Simulation summary

rev-vdW-DF2 gives Pt(CH3)2(CO)2 adsorbed on Si-terminated PtSi(011) (axes b < a < c) precovered with 3.8 CH3 per nm² (1.58 nm² cell) (remark: this method missed its lab check on clean surfaces; it may split as it lands) a ΔE_ads relative to the clean surface (positive = weaker adsorption) of 0.09 eV.

rev-vdW-DF2 predicts that MoO2Cl2 adsorbed on the Si-terminated Mo3Si(110) surface precovered with 8.9 Si atoms/nm² (1.35 nm² cell) (remark: this method missed its lab check on clean surfaces; an adsorbed state may be short-lived; it may split as it lands) has a ΔE_ads relative to the clean surface (positive = weaker adsorption) of 0.43 eV.

optB88-vdW//rev-vdW-DF2 predicts that NO on Ru(0001) with 1.9 preadsorbed MeCp ligands per nm² (1.59 nm² cell) (remark: the same calculation in rev-vdW-DF2 missed its lab check on clean surfaces; the clean surface's cell may differ in width) has a ΔE_ads relative to the clean surface (positive = weaker adsorption) of -0.18 eV.

r2SCAN+rVV10//rev-vdW-DF2 gives SiHI2 adsorbed on the Si-terminated TaSi2(10-12) surface precovered with 11.8 Si atoms/nm² (1.53 nm² cell) (remark: the same calculation in rev-vdW-DF2 missed its lab check on clean surfaces; an adsorbed state may be short-lived) a ΔE_ads relative to the clean surface (positive = weaker adsorption) of -0.10 eV.

RPBE//rev-vdW-DF2 predicts that (CH3)3CNH2 on (CH3)3CN/Mo(110) at a precoverage of 2.9 (CH3)3CN/nm² (1.75 nm² cell) (remark: the same calculation in rev-vdW-DF2 missed its lab check on clean surfaces; the clean surface's cell may differ in width) has a ΔE_ads relative to the clean surface (positive = weaker adsorption) of 1.76 eV.

optB88-vdW//rev-vdW-DF2 gives SiH2Cl2 on Ru/Si-terminated CsCl-type RuSi(110) precovered with 14.4 Si atoms per square nanometre (0.97 nm² cell) (remark: the same calculation in rev-vdW-DF2 missed its lab check on clean surfaces; an adsorbed state may be short-lived; it may split as it lands; it binds differently on the clean surface) a ΔE_ads relative to the clean surface (positive = weaker adsorption) of 1.04 eV.

optB88-vdW//rev-vdW-DF2 gives atomic Cl adsorbed on Si-terminated tetragonal MoSi2(112) precovered with 3.6 (Cp) per nm² (1.65 nm² cell) (remark: the same calculation in rev-vdW-DF2 missed its lab check on clean surfaces; the search may have missed a lower arrangement of the layer; the clean surface's cell may differ in width) a ΔE_ads relative to the clean surface (positive = weaker adsorption) of 0.32 eV.

r2SCAN+rVV10//rev-vdW-DF2 predicts that CHOH on Cp-precovered Rh(111) (1.3 Cp/nm²) (1.57 nm² cell) (remark: the same calculation in rev-vdW-DF2 missed its lab check on clean surfaces; the slab's lower magnetic state isn't used; the clean surface's cell may differ in width) has a ΔE_ads relative to the clean surface (positive = weaker adsorption) of 0.01 eV.

optB88-vdW//rev-vdW-DF2 predicts that HCOOH(ad) on an Ir(211) slab preloaded with 1.6 C5H4Et groups per nm² (1.82 nm² cell) (remark: the same calculation in rev-vdW-DF2 missed its lab check on clean surfaces; the clean surface's cell may differ in width) has a ΔE_ads relative to the clean surface (positive = weaker adsorption) of 0.00 eV.

rev-vdW-DF2 gives NiCp(NO) adsorbed on Ni-terminated δ-Ni2Si(100) (axes b < a < c) precovered with 5.7 CH3 per nm² (1.05 nm² cell) (remark: this method missed its lab check on clean surfaces; the layer rearranges into a higher form than its reference, and a lower one may exist; an adsorbate's ring lies on the surface, and has nearly left its metal; it binds differently on the clean surface) a ΔE_ads relative to the clean surface (positive = weaker adsorption) of 1.47 eV.

rev-vdW-DF2 predicts that AlH(CH3)2 adsorption on NiAl(110) terminated by both Al and Ni, bearing 3.0 preadsorbed ethylcyclopentadienyl ligands per nm² (1.64 nm² cell) (remark: this method missed its lab check on clean surfaces; the clean surface's cell may differ in width) has a ΔE_ads relative to the clean surface (positive = weaker adsorption) of 0.52 eV.

r2SCAN+rVV10//rev-vdW-DF2 predicts that Al(CH3)2Cl on RuAl(100), Al-terminated, precovered with acac (2.5 nm⁻²) (1.61 nm² cell, acac: acetylacetonate) (remark: the same calculation in rev-vdW-DF2 missed its lab check on clean surfaces; the clean surface's cell may differ in width; it binds differently on the clean surface) has a ΔE_ads relative to the clean surface (positive = weaker adsorption) of -0.15 eV.

RPBE//rev-vdW-DF2 gives AlI3(ads) on θ-CuAl2(001) (Al-term., 8.2 Cl/nm² preadsorbed) (1.46 nm² cell) (remark: the same calculation in rev-vdW-DF2 missed its lab check on clean surfaces; the surface itself rearranges; the layer rearranges into a higher form than its reference, and a lower one may exist; an adsorbed state may be short-lived; it binds differently on the clean surface) a ΔE_ads relative to the clean surface (positive = weaker adsorption) of 1.65 eV.

r2SCAN+rVV10//rev-vdW-DF2 gives Sc(Me-amd)Cp2 adsorbed on Al/Sc-terminated Al3Sc(111) precovered with 15.3 Al per nm² (2.03 nm² cell, Me-amd: N,N'-dimethylacetamidinate) (remark: the same calculation in rev-vdW-DF2 missed its lab check on clean surfaces; the surface itself rearranges; the layer rearranges into a higher form than its reference, and a lower one may exist; the clean surface was searched harder than the layer) a ΔE_ads relative to the clean surface (positive = weaker adsorption) of 0.48 eV.

r2SCAN+rVV10//rev-vdW-DF2 gives TaCl4/Al-terminated Al3Ta(110) with an I precoverage of 4.3 nm⁻² (1.4 nm² cell) (remark: the same calculation in rev-vdW-DF2 missed its lab check on clean surfaces; the layer rearranges into a higher form than its reference, and a lower one may exist; an adsorbed state may be short-lived; the program warned about an electronic state) a ΔE_ads relative to the clean surface (positive = weaker adsorption) of 1.75 eV.

r2SCAN+rVV10//rev-vdW-DF2 predicts that Si2H6 adsorbed on (111)-oriented, Ni/Si-terminated NiSi after prior adsorption of 1.7 CH2CHCH2 per nm² (1.16 nm² cell) (remark: the same calculation in rev-vdW-DF2 missed its lab check on clean surfaces; an adsorbed state may be short-lived; it may split as it lands; it binds differently on the clean surface) has a ΔE_ads relative to the clean surface (positive = weaker adsorption) of 0.13 eV.

optB88-vdW//rev-vdW-DF2 predicts that WF6 adsorbed on the F-precovered (14.5 nm⁻²), Si-terminated (112) surface of tetragonal WSi2 (1.24 nm² cell) (remark: the same calculation in rev-vdW-DF2 missed its lab check on clean surfaces; the surface itself rearranges; the layer rearranges into a lower form than its reference; may include a further rebuilding of the surface; it binds differently on the clean surface) has a ΔE_ads relative to the clean surface (positive = weaker adsorption) of 0.58 eV.

RPBE//rev-vdW-DF2 gives SiH3SiH2 adsorbed on Si-terminated IrSi(011) (axes b < a < c) precovered with 5.1 F per nm² (1.57 nm² cell) (remark: the same calculation in rev-vdW-DF2 missed its lab check on clean surfaces; a bond is so stretched that an adsorbate may be little more than its pieces; an adsorbate has partly split) a ΔE_ads relative to the clean surface (positive = weaker adsorption) of 0.45 eV.

r2SCAN+rVV10//rev-vdW-DF2 predicts that CH3 adsorption on CoSi(100) terminated by both Co and Si, bearing 1.9 preadsorbed ethylcyclopentadienyl ligands per nm² (1.56 nm² cell) (remark: the same calculation in rev-vdW-DF2 missed its lab check on clean surfaces; the slab's lower magnetic state isn't used; the clean surface's cell may differ in width) has a ΔE_ads relative to the clean surface (positive = weaker adsorption) of 0.10 eV.